DFT results

Within r2SCAN+rVV10, Al1 Na3 Te3 (space group Pnma, No. 62) is found to have a shear modulus of 13 GPa and a Young's modulus of 33 GPa.
Ba1 F5 La1 (space group P6_3/mmc, No. 194) was studied in r2SCAN+U, where its energy of formation equals -4.32 eV/atom.
Within r2SCAN meta-GGA, ZnV2O6 (space group Cmce) is found to have an electronic permittivity by r2SCAN of 4.48.
Within r2SCAN meta-GGA, As4 Rb1 Rh1 Ru3 Sr1 (space group Pmm2, No. 25) is found to have a mean surface energy of the equilibrium shape of 0.72 J/m², a share of the equilibrium shape on its main form of face of 55 %, a flatness of the equilibrium shape of 3.16, an elongation of the equilibrium shape of 1, a sphericity of the equilibrium shape of 0.76 and a formation energy of a 5 nm particle of -0.541 eV per atom.
Within HSE06 hybrid DFT, Al1 Be1 Cu1 O3 (space group R-3m, No. 166) is found to have a computed least direct gap of 3.70 eV.
Within r2SCAN meta-GGA, Al4 Co1 Ir3 Y4 (space group Pm, No. 6) is found to have a net moment of 0.00 μB/atom.
Bi3 Na8 Nb4 O24 Sb1 (space group R3, No. 146) was studied in HSE06 hybrid DFT, where its computed band gap equals 3.09 eV.
Within r2SCAN meta-GGA, the (101) facet of Ir1 V7 (space group I4/mmm, No. 139) is found to have a work function of 4.07 eV.